Calculations on monoclinic GeNa2PuTe4 [P2/m, monoclinic] with r2SCAN+rVV10 yield a hull distance of 75 meV/atom, an energy of cohesion of 3.37 eV/atom, a calculated density of 5.94 g cm⁻³ and a formation energy per atom including spin-orbit coupling of -0.865 eV/atom.